Relaxed structures from a DFT study of interstitial Mn at the 90° Shockley partial in Si (Fd-3m)

They can include metastable forms and reference structures, such as a clean host or a free molecule. Learned potentials proposed many of the starting structures, and made any amorphous part.

The defect in the dipole's cell (MnSi576, charge -1, net moment 4 μB), relaxed in r2SCAN:
577
Lattice="18.8433 -18.9121 -0.0004 21.0148 18.9121 -0.0003 0 0 15.3992" pbc="T T T"
Si 16.463 -12.991 0.039
Si 23.088 -12.986 0.043
Si 18.677 -12.2 0.035
Si 25.258 -12.148 0.038
Si 11.93 -9.861 0.029
Si 7.476 -6.663 0.049
Si 9.706 -5.795 0.045
Si 30.722 5.777 0.037
Si 32.951 6.651 0.043
Si 26.252 9.054 0.004
Si 28.494 9.848 0.031
Si 15.18 12.161 0.014
Si 21.757 12.212 0.032
Si 17.354 12.996 0.026
Si 23.972 13 0.044
Si 21.015 -16.149 0.092
Si 16.568 -15.349 0.074
Si 9.696 -3.377 0.067
Si 31.841 -2.924 0.056
Si 5.074 -2.749 0.102
Si 38.012 -0.39 0.134
Si 35.377 2.752 0.08
Si 8.646 2.902 0.128
Si 30.731 3.36 0.054
Si 4.346 3.572 0.097
Si 17.268 15.346 0.066
Si 23.879 15.359 0.082
Si 19.442 16.16 0.075
Si 2.496 0.405 0.174
Si 35.781 0.407 0.16
Si 4.749 -0.391 0.251
Si 31.447 -0.645 0.353
Si 9.09 0.623 0.529
Si 11.355 0.631 1.426
Si 29.293 -0.503 1.513
Si 15.732 -0.397 1.695
Si 24.629 0.409 1.714
Si 13.146 -3.479 1.824
Si 19.896 -3.542 1.835
Si 26.488 -3.527 1.826
Si 28.708 -2.783 1.808
Si 15.444 -2.744 1.822
Si 22.131 -2.735 1.83
Si 22.376 -0.382 1.77
Si 17.991 0.394 1.762
Si 18.276 2.743 1.821
Si 24.945 2.751 1.837
Si 11.773 2.914 1.785
Si 20.511 3.55 1.837
Si 27.243 3.474 1.84
Si 13.986 3.601 1.805
Si 14.05 5.94 1.845
Si 15.293 -9.848 1.926
Si 21.956 -9.833 1.92
Si 28.522 -9.783 1.871
Si 17.524 -9.059 1.916
Si 24.153 -9.016 1.912
Si 30.737 -6.758 1.871
Si 17.557 -6.695 1.877
Si 24.184 -6.667 1.877
Si 32.934 -5.992 1.946
Si 13.082 -5.861 1.878
Si 19.79 -5.902 1.872
Si 26.393 -5.877 1.858
Si 20.624 5.909 1.872
Si 27.322 5.854 1.89
Si 29.586 6.608 1.947
Si 16.257 6.705 1.867
Si 22.858 6.701 1.883
Si 9.687 6.811 1.864
Si 16.282 9.048 1.903
Si 22.896 9.064 1.918
Si 11.903 9.833 1.871
Si 25.128 9.848 1.931
Si 18.479 9.854 1.914
Si 17.705 -16.142 2.008
Si 19.9 -15.346 2.009
Si 13.092 -13.039 1.97
Si 19.793 -12.989 1.966
Si 15.318 -12.22 1.959
Si 21.99 -12.189 1.961
Si 10.812 -9.039 1.955
Si 10.826 -6.632 1.958
Si 6.321 -5.89 1.979
Si 32.9 -3.67 1.982
Si 6.25 -3.517 2.015
Si 35.026 -2.766 1.998
Si 8.469 -2.65 2.027
Si 31.961 2.607 1.995
Si 5.442 2.772 2.033
Si 34.185 3.499 1.998
Si 7.568 3.668 2.041
Si 7.51 6.001 1.97
Si 29.607 9.017 1.956
Si 18.447 12.207 1.951
Si 25.108 12.218 1.964
Si 20.645 13.004 1.962
Si 20.547 15.359 2
Si 22.743 16.154 2.014
Si 1.43 -0.397 2.094
Si 34.761 -0.407 2.098
Si 39.043 0.411 2.077
Si 32.509 0.277 2.195
Si 5.812 0.424 2.202
Si 8.09 -0.311 2.387
Si 12.369 -0.305 3.42
Mn 29.9 0.876 3.423
Si 14.659 0.406 3.595
Si 12.024 -2.649 3.74
Si 19.061 -0.402 3.696
Si 25.528 -0.431 3.681
Si 27.716 0.28 3.666
Si 21.309 0.409 3.707
Si 14.991 2.75 3.722
Si 17.213 3.538 3.749
Si 10.772 3.764 3.736
Si 18.637 -9.846 3.846
Si 25.23 -9.811 3.841
Si 14.162 -9.063 3.846
Si 20.851 -9.051 3.84
Si 27.424 -9.029 3.798
Si 14.193 -6.679 3.807
Si 20.878 -6.696 3.802
Si 27.429 -6.707 3.786
Si 29.641 -6.007 3.786
Si 16.447 -5.909 3.797
Si 23.09 -5.893 3.797
Si 29.64 -3.693 3.757
Si 16.546 -3.544 3.754
Si 23.182 -3.544 3.763
Si 18.806 -2.755 3.756
Si 25.403 -2.775 3.751
Si 28.257 2.675 3.82
Si 21.593 2.759 3.762
Si 23.852 3.549 3.771
Si 17.32 5.895 3.787
Si 23.961 5.911 3.806
Si 10.779 6.07 3.775
Si 12.997 6.749 3.774
Si 19.535 6.699 3.8
Si 26.216 6.676 3.82
Si 13.001 9.07 3.793
Si 19.571 9.057 3.835
Si 15.202 9.836 3.833
Si 21.786 9.852 3.847
Si 21.014 -16.149 3.943
Si 16.56 -15.355 3.925
Si 16.458 -12.996 3.889
Si 23.087 -12.986 3.893
Si 18.672 -12.205 3.885
Si 25.258 -12.147 3.887
Si 11.922 -9.873 3.878
Si 7.476 -6.664 3.898
Si 9.706 -5.795 3.894
Si 9.697 -3.377 3.915
Si 31.805 -2.932 3.909
Si 35.367 2.746 3.935
Si 30.736 3.331 3.925
Si 4.345 3.573 3.947
Si 30.696 5.762 3.881
Si 32.94 6.631 3.89
Si 26.251 9.055 3.852
Si 28.493 9.847 3.88
Si 15.175 12.168 3.874
Si 21.757 12.211 3.882
Si 17.35 13 3.881
Si 23.972 12.999 3.894
Si 17.26 15.351 3.925
Si 23.878 15.359 3.933
Si 19.435 16.162 3.933
Si 5.074 -2.749 3.953
Si 37.977 -0.39 4.01
Si 2.494 0.405 4.029
Si 8.647 2.902 3.977
Si 4.748 -0.391 4.102
Si 35.727 0.396 4.055
Si 31.518 -0.643 4.165
Si 9.093 0.623 4.378
Si 11.358 0.631 5.275
Si 29.013 -0.453 5.467
Si 15.732 -0.397 5.546
Si 17.99 0.393 5.615
Si 24.571 0.418 5.64
Si 11.774 2.914 5.634
Si 28.521 -9.786 5.718
Si 30.736 -6.769 5.711
Si 17.554 -6.697 5.728
Si 24.172 -6.677 5.727
Si 13.082 -5.861 5.728
Si 19.786 -5.904 5.723
Si 26.378 -5.891 5.708
Si 13.146 -3.479 5.674
Si 19.89 -3.545 5.688
Si 26.467 -3.545 5.685
Si 28.672 -2.783 5.658
Si 15.445 -2.745 5.672
Si 22.122 -2.738 5.687
Si 22.339 -0.383 5.653
Si 18.275 2.742 5.672
Si 24.933 2.759 5.705
Si 20.509 3.549 5.69
Si 13.987 3.6 5.655
Si 14.05 5.94 5.694
Si 20.624 5.908 5.722
Si 16.258 6.703 5.716
Si 22.857 6.701 5.735
Si 9.687 6.809 5.711
Si 11.904 9.825 5.715
Si 13.088 -13.038 5.822
Si 19.791 -12.992 5.816
Si 15.314 -12.22 5.808
Si 21.987 -12.193 5.811
Si 15.291 -9.849 5.775
Si 21.951 -9.837 5.77
Si 17.522 -9.06 5.766
Si 10.812 -9.039 5.804
Si 24.147 -9.023 5.762
Si 10.826 -6.631 5.806
Si 32.92 -5.971 5.8
Si 6.322 -5.891 5.828
Si 27.225 3.516 5.753
Si 27.314 5.883 5.757
Si 7.509 6 5.818
Si 29.587 6.607 5.807
Si 16.282 9.047 5.752
Si 29.609 9.017 5.804
Si 22.896 9.064 5.768
Si 25.128 9.848 5.782
Si 18.479 9.853 5.764
Si 18.446 12.207 5.801
Si 25.109 12.218 5.813
Si 20.644 13.003 5.812
Si 17.702 -16.144 5.859
Si 19.898 -15.348 5.86
Si 32.867 -3.639 5.856
Si 6.252 -3.517 5.864
Si 35.002 -2.757 5.854
Si 8.471 -2.651 5.876
Si 1.427 -0.398 5.947
Si 39.036 0.409 5.935
Si 31.966 2.628 5.869
Si 5.443 2.771 5.882
Si 34.187 3.501 5.853
Si 7.569 3.668 5.889
Si 20.545 15.359 5.852
Si 22.741 16.153 5.865
Si 34.639 -0.41 5.992
Si 32.341 0.279 6.131
Si 5.816 0.424 6.05
Si 8.092 -0.311 6.236
Si 12.37 -0.305 7.27
Si 27.908 0.341 7.375
Si 14.661 0.405 7.447
Si 25.659 -0.383 7.534
Si 27.422 -9.039 7.646
Si 27.424 -6.719 7.631
Si 29.64 -6.034 7.625
Si 16.447 -5.907 7.648
Si 23.094 -5.884 7.647
Si 29.641 -3.729 7.582
Si 16.545 -3.544 7.606
Si 23.194 -3.53 7.614
Si 18.804 -2.755 7.61
Si 25.411 -2.734 7.597
Si 12.025 -2.649 7.59
Si 19.047 -0.401 7.558
Si 21.287 0.412 7.582
Si 28.362 2.66 7.643
Si 14.991 2.75 7.572
Si 21.584 2.761 7.62
Si 17.213 3.536 7.6
Si 23.842 3.554 7.633
Si 10.772 3.764 7.584
Si 17.321 5.892 7.636
Si 10.778 6.07 7.624
Si 12.996 6.749 7.622
Si 13 9.07 7.641
Si 16.457 -12.995 7.739
Si 23.086 -12.988 7.742
Si 18.671 -12.204 7.734
Si 25.257 -12.151 7.737
Si 11.926 -9.864 7.728
Si 18.638 -9.844 7.696
Si 25.227 -9.817 7.69
Si 14.165 -9.058 7.696
Si 20.852 -9.048 7.689
Si 7.478 -6.663 7.747
Si 14.194 -6.675 7.658
Si 20.881 -6.691 7.653
Si 9.707 -5.794 7.743
Si 30.712 5.772 7.74
Si 23.958 5.916 7.661
Si 32.943 6.647 7.741
Si 19.535 6.698 7.651
Si 26.21 6.691 7.683
Si 19.572 9.056 7.684
Si 26.248 9.066 7.709
Si 15.199 9.839 7.678
Si 28.495 9.848 7.73
Si 21.786 9.851 7.697
Si 15.171 12.174 7.719
Si 21.759 12.21 7.731
Si 17.346 13.003 7.729
Si 23.974 12.999 7.743
Si 21.015 -16.151 7.792
Si 16.561 -15.354 7.778
Si 9.698 -3.377 7.765
Si 31.772 -2.875 7.789
Si 5.077 -2.749 7.801
Si 35.367 2.748 7.789
Si 8.648 2.902 7.826
Si 30.713 3.352 7.755
Si 4.345 3.571 7.796
Si 17.251 15.355 7.774
Si 23.881 15.358 7.781
Si 19.429 16.161 7.782
Si 37.959 -0.393 7.859
Si 2.5 0.405 7.876
Si 35.699 0.393 7.904
Si 4.753 -0.392 7.95
Si 31.277 -0.596 8.116
Si 9.094 0.623 8.226
Si 11.358 0.632 9.123
Si 29.028 -0.59 9.164
Si 15.728 -0.396 9.402
Si 26.435 -3.575 9.524
Si 13.146 -3.477 9.525
Si 19.895 -3.542 9.54
Si 28.649 -2.882 9.495
Si 15.444 -2.744 9.525
Si 22.13 -2.734 9.537
Si 22.371 -0.381 9.5
Si 17.985 0.394 9.477
Si 24.616 0.415 9.471
Si 18.272 2.743 9.526
Si 24.952 2.757 9.55
Si 11.773 2.915 9.484
Si 13.985 3.601 9.504
Si 20.505 3.551 9.546
Si 14.049 5.941 9.544
Si 15.293 -9.845 9.625
Si 21.949 -9.841 9.619
Si 28.521 -9.787 9.568
Si 17.525 -9.058 9.616
Si 24.144 -9.031 9.611
Si 30.736 -6.773 9.559
Si 17.557 -6.694 9.578
Si 24.166 -6.687 9.575
Si 32.919 -5.973 9.646
Si 13.083 -5.859 9.578
Si 19.789 -5.901 9.574
Si 26.371 -5.913 9.554
Si 27.254 3.496 9.565
Si 20.623 5.91 9.575
Si 27.327 5.871 9.599
Si 16.257 6.702 9.562
Si 22.855 6.703 9.589
Si 9.687 6.808 9.562
Si 16.283 9.044 9.595
Si 22.896 9.065 9.62
Si 11.904 9.822 9.565
Si 18.479 9.853 9.611
Si 25.127 9.854 9.636
Si 18.447 12.207 9.647
Si 17.705 -16.143 9.708
Si 19.9 -15.348 9.709
Si 13.091 -13.029 9.671
Si 19.79 -12.992 9.665
Si 15.317 -12.216 9.659
Si 21.987 -12.195 9.661
Si 10.813 -9.034 9.654
Si 10.827 -6.628 9.657
Si 6.323 -5.891 9.677
Si 32.861 -3.641 9.699
Si 6.253 -3.517 9.713
Si 34.995 -2.76 9.706
Si 8.472 -2.65 9.725
Si 31.954 2.644 9.708
Si 5.444 2.771 9.731
Si 34.179 3.511 9.699
Si 7.57 3.667 9.739
Si 7.509 5.999 9.668
Si 29.593 6.617 9.656
Si 29.609 9.023 9.656
Si 25.109 12.222 9.665
Si 20.645 13.002 9.659
Si 20.548 15.358 9.697
Si 22.744 16.152 9.711
Si 1.431 -0.399 9.789
Si 34.62 -0.413 9.845
Si 39.042 0.41 9.771
Si 5.82 0.424 9.898
Si 32.321 0.296 9.99
Si 8.095 -0.311 10.085
Si 12.364 -0.304 11.121
Si 28.044 0.31 11.18
Si 25.744 -0.386 11.344
Si 14.652 0.407 11.297
Si 29.653 -3.732 11.443
Si 25.43 -2.731 11.445
Si 12.022 -2.648 11.441
Si 19.065 -0.4 11.409
Si 21.316 0.41 11.43
Si 14.986 2.752 11.423
Si 17.207 3.54 11.45
Si 10.771 3.764 11.435
Si 18.641 -9.842 11.546
Si 25.228 -9.816 11.541
Si 14.168 -9.054 11.547
Si 20.855 -9.046 11.54
Si 27.424 -9.038 11.497
Si 14.197 -6.672 11.508
Si 20.887 -6.687 11.503
Si 27.428 -6.718 11.483
Si 29.646 -6.037 11.477
Si 16.451 -5.905 11.498
Si 23.101 -5.88 11.497
Si 16.548 -3.541 11.456
Si 23.207 -3.524 11.463
Si 18.809 -2.752 11.461
Si 28.39 2.655 11.468
Si 21.596 2.761 11.467
Si 23.857 3.552 11.478
Si 17.318 5.896 11.486
Si 23.963 5.914 11.51
Si 10.778 6.07 11.475
Si 12.995 6.749 11.474
Si 19.532 6.701 11.501
Si 26.218 6.683 11.525
Si 13 9.07 11.493
Si 19.57 9.058 11.533
Si 15.203 9.829 11.522
Si 21.785 9.852 11.547
Si 21.018 -16.15 11.64
Si 16.562 -15.351 11.624
Si 16.46 -12.992 11.588
Si 23.087 -12.987 11.592
Si 18.675 -12.202 11.584
Si 25.258 -12.15 11.587
Si 11.93 -9.858 11.578
Si 7.477 -6.662 11.598
Si 9.706 -5.793 11.594
Si 9.697 -3.376 11.616
Si 31.79 -2.887 11.642
Si 5.077 -2.75 11.65
Si 35.367 2.753 11.632
Si 30.731 3.368 11.607
Si 4.348 3.572 11.645
Si 30.718 5.784 11.59
Si 32.95 6.655 11.592
Si 26.252 9.061 11.556
Si 28.495 9.851 11.581
Si 15.178 12.159 11.556
Si 21.759 12.211 11.58
Si 17.35 12.999 11.575
Si 23.974 13 11.594
Si 17.261 15.35 11.616
Si 23.881 15.359 11.63
Si 19.436 16.16 11.625
Si 37.976 -0.393 11.693
Si 2.507 0.406 11.718
Si 35.724 0.399 11.731
Si 8.646 2.902 11.677
Si 4.757 -0.392 11.796
Si 31.343 -0.605 12.006
Si 9.09 0.623 12.078
Si 29.093 -0.588 13.037
Si 11.354 0.632 12.976
Si 15.726 -0.396 13.246
Si 22.421 -0.382 13.339
Si 17.982 0.396 13.316
Si 24.695 0.404 13.306
Si 11.771 2.914 13.335
Si 28.521 -9.786 13.42
Si 30.739 -6.769 13.416
Si 17.561 -6.692 13.428
Si 24.173 -6.681 13.426
Si 13.083 -5.859 13.428
Si 19.795 -5.898 13.424
Si 26.378 -5.905 13.406
Si 26.453 -3.565 13.376
Si 13.145 -3.477 13.374
Si 19.904 -3.539 13.388
Si 28.672 -2.875 13.355
Si 15.443 -2.743 13.373
Si 22.142 -2.731 13.386
Si 18.272 2.744 13.371
Si 24.97 2.752 13.392
Si 27.272 3.485 13.402
Si 13.984 3.603 13.356
Si 20.506 3.553 13.388
Si 14.048 5.942 13.395
Si 20.623 5.911 13.422
Si 27.334 5.863 13.441
Si 16.256 6.704 13.415
Si 22.856 6.704 13.435
Si 9.686 6.809 13.413
Si 16.282 9.046 13.447
Si 11.904 9.825 13.418
Si 13.097 -13.024 13.52
Si 19.793 -12.99 13.515
Si 15.323 -12.213 13.509
Si 21.989 -12.192 13.511
Si 15.297 -9.842 13.475
Si 21.953 -9.837 13.469
Si 17.528 -9.055 13.467
Si 10.814 -9.034 13.505
Si 24.148 -9.026 13.462
Si 10.827 -6.628 13.507
Si 32.934 -6.001 13.485
Si 6.322 -5.89 13.528
Si 32.895 -3.681 13.528
Si 35.015 -2.767 13.547
Si 34.19 3.517 13.549
Si 7.509 6 13.519
Si 29.597 6.619 13.506
Si 29.61 9.024 13.506
Si 22.895 9.066 13.469
Si 25.128 9.85 13.483
Si 18.479 9.853 13.461
Si 18.449 12.205 13.496
Si 25.108 12.219 13.515
Si 20.646 13.002 13.508
Si 20.55 15.357 13.545
Si 17.708 -16.141 13.554
Si 19.902 -15.346 13.556
Si 6.251 -3.517 13.565
Si 8.47 -2.65 13.576
Si 1.442 -0.397 13.631
Si 39.06 0.414 13.607
Si 31.973 2.644 13.558
Si 5.443 2.771 13.582
Si 7.569 3.668 13.59
Si 22.746 16.153 13.559
Si 34.688 -0.413 13.674
Si 32.427 0.308 13.822
Si 5.814 0.423 13.75
Si 8.091 -0.311 13.937
Si 12.365 -0.305 14.971
Si 28.114 0.311 15.075
Si 14.655 0.406 15.146
Si 19.062 -0.4 15.242
Si 25.795 -0.385 15.212
Si 21.311 0.409 15.249
Si 27.426 -9.031 15.349
Si 27.433 -6.709 15.336
Si 29.648 -6.018 15.333
Si 16.449 -5.905 15.347
Si 23.106 -5.876 15.347
Si 29.675 -3.709 15.309
Si 16.547 -3.542 15.303
Si 23.216 -3.519 15.313
Si 18.807 -2.753 15.305
Si 25.442 -2.724 15.297
Si 12.022 -2.649 15.291
Si 28.393 2.656 15.318
Si 14.989 2.751 15.272
Si 21.593 2.759 15.307
Si 17.211 3.54 15.299
Si 23.853 3.548 15.314
Si 10.771 3.764 15.286
Si 17.319 5.897 15.336
Si 10.778 6.07 15.326
Si 12.995 6.752 15.326
Si 12.999 9.074 15.346
Si 18.643 -9.84 15.396
Si 25.231 -9.813 15.392
Si 14.168 -9.055 15.396
Si 20.858 -9.043 15.39
Si 14.196 -6.674 15.357
Si 20.891 -6.684 15.353
Si 23.962 5.91 15.354
Si 19.533 6.7 15.35
Si 26.218 6.674 15.368
Si 19.57 9.058 15.384
Si 15.203 9.831 15.378
Si 21.785 9.853 15.397
